Simulation summary

## trigonal Au2CuInSn (P3m1), (11-20)-plane biaxial strain: -4.5%
revPBE results
D(E) averaged from about 0.2 eV below to about 0.2 eV above E_F: 0.297 states/eV per atom

## cubic Li2Se (Fm-3m), pressure: 4 GPa
PBEsol results
lattice parameter a: 5.767 Å
mass per unit volume: 3.216 g cm⁻³
⟨d_NN⟩: 2.497 Å
average Se-site bond length (8 nearest neighbors): 2.497 Å
measured: Li2Se (antifluorite, Fm-3m) at ambient pressure: a = 6.005 Å; Li2Se (fluorite, Fm-3m) at ambient pressure: density 2.83 g/cm³ (X-ray)

## hexagonal HfSiO4 (P-6m2), (0001)-plane biaxial strain: -3%
PBEsol results
lattice parameter a: 5.636 Å
lattice constant c: 9.756 Å
mass per unit volume: 3.348 g cm⁻³
⟨d_NN⟩: 1.688 Å
smallest first-neighbour distance of hafnium: 1.902 Å
longest center-to-vertex distance in the Hf coordination polyhedron: 1.944 Å
measured: unstrained HfSiO4 (hafnon, I41/amd): density 6.97 g/cm³ (calculated from X-ray cell, synthetic)

## orthorhombic Al3B3As4P2 (Amm2)
PET-OMat-S+D3(BJ) (machine-learned potential) results
ΔH_f: 0.42 eV atom⁻¹

## monoclinic Sn2Pb3Si3 (Pm), (001)-plane biaxial strain: -2.4%, cell clamped out of plane
SCAN results
computed bandgap: 0.00 eV

## KNbO3 (Pm-3m), +1% biaxial strain in the (001) plane
PBE results
computed minimum vertical band gap: 2.130 eV

## orthorhombic TaSnS4 (Cmmm)
MACE-MPA-0 (machine-learned potential) results
atomic volume: 22.8 Å3/atom

## Pt2GeSi (Pmn21)
PBE results
longest center-to-vertex distance in the Ge coordination polyhedron: 2.999 Å

## hexagonal AgMgBO3 (P63/mmc)
MACE-MPA-0 (machine-learned potential) results
remark: without LO-TO splitting
highest Γ-point phonon frequency: 1143 cm^-1

## trigonal InGaAs2 (P3m1), (11-20)-plane biaxial strain: +3%
PBE results
ΔE vs. the undeformed cell: 15.58 meV/atom
half-trace of the in-plane stress tensor (compression negative): 3.146 GPa

## hexagonal WO3 (P6/mmm), uniaxial [1-100] strain of +2%
PBEsol results
remark: doubtful
hole effective mass m_h* harmonically averaged over directions: 1.865 m_e

## cubic NbFeBi (F-43m), at the lattice parameters of NbFeSb
WC results
max. atomic spin moment m_s: 0.000 μB

## TiS2, two-dimensional crystal, at the lattice parameters of TiSe2
WC results
computed bandgap: 0.34 eV

## cubic Zn2PbO4 (Fd-3m)
LDA results
remark: doubtful: it includes the strain energy of another functional's geometry
ΔH_f: -1.42 eV atom⁻¹

## orthorhombic SbSI (Pnma)
LDA results
conduction-band effective mass: 0.30 m_e

## demicheleite-(Br) (BiSBr)
PBE+D3 results
hole effective mass m_h* harmonically averaged over directions: 0.957 m_e

## tetragonal BaPbTi2S6 (P4/mmm)
PET-OMat-S (machine-learned potential) results
atomic volume: 22.2 Å3/atom

## trigonal Au5AgSn6 (P-3m1)
PBE results
D(E) averaged from about 0.4 eV below to about 0.4 eV above E_F: 0.357 states/eV per atom

## cubic SiSn (Fm-3m)
MACE-MPA-0 (machine-learned potential) results
remark: without LO-TO splitting
highest Γ-point phonon frequency: 173 cm^-1

## zinc-blende GaSb (F-43m)
TASK results
hole effective mass m_h* harmonically averaged over directions: 0.091 m_e
measured: hole mass 0.28 m_e

## orthorhombic TlInSeTe (Ima2)
PBEsol results
remark: without LO-TO splitting
highest Γ-point phonon frequency: 213 cm^-1

## cubic Te (Pm-3m)
PBEsol results
bulk elastic modulus: 59 GPa
measured: Te (hexagonal, P3121): bulk modulus 23.02 GPa

## monoclinic TaNbO5 (Pm), (001)-plane biaxial strain: +1.6%
PBEsol results
atomic volume: 14.1 Å3/atom

## orthorhombic CaF2 (Pnma), uniaxial [010] strain of -2%
PBEsol results
computed bandgap: 7.74 eV
measured: unstrained CaF2 (fluorite, Fm-3m): band gap 12.11 eV (298 K)